N vacancy near the interface of SiO2 on Si3N4 (model 2), d = 0.4 Å from interface 2 into a-SiO2, local coordination 3 × Si
functional: DFT-HSE06
remark: one site in one model; a metastable level; the defect moves or rebonds away from this site; this method missed its lab check
(0/-1) charge transition level above the VBM of amorphous Si3N4: 1.94 eV
E_C − E_t (0/-1, a-Si3N4): 2.50 eV
(0/-1) charge transition level above the VBM of amorphous SiO2: 4.57 eV
E_C − E_t (0/-1, a-SiO2): 2.90 eV